Simulation summary

We ran DFT (r2SCAN) on TiIrPd2Si4 (Pm) (+2% biaxial strain in the (001) plane) and found that its average DOS within approximately ±0.2 eV of the Fermi level is 0.272 states/eV per atom.

We ran WC on ordered CsCl0.5Br0.5 (Fm-3m) and found that its lowest optical phonon frequency at Γ (imaginary shown as negative) is 66.20 1/cm.

When zirconium diselenide (P63/mmc) is calculated with SevenNet-0 (machine-learned potential) (remark: doubtful: it includes the strain energy of another functional's geometry), the ΔE relative to P42/nmc is -85.63 meV atom⁻¹.

When ordered Si0.5Ge0.25Sn0.25 (P-4m2) (-1.2% biaxial strain in the (001) plane) is calculated with PET-OMat-S (machine-learned potential), the energy relative to the unstrained structure is 2.389 meV atom⁻¹ and the average in-plane normal stress (+ tensile, − compressive) is -1.301 GPa.